DFT results

| compound | case | method | remark | ¹⁷O quadrupole coupling C_Q (eQV_zz/h) [MHz] | electric-field-gradient (EFG) asymmetry η |
|---|---|---|---|---|---|
| amorphous phase of InGaZnO₄ (3 K/ps quench) | O atom (bonded to 3 In and 1 Zn; 3.62 Å from the defect) at interstitial H (charge -1; as a hydroxyl; nearest metals Ga at 2.5 Å, Zn at 2.5 Å, In at 2.6 Å, In at 2.6 Å and Zn at 3.3 Å) | r2SCAN meta-GGA | such values missed their lab check; a learned potential made the glass; it may ionize in a larger cell; metals trap two of the electrons, and in HSE06 such forms are almost never as stable as charge +1 | -2.34 | 0.57 |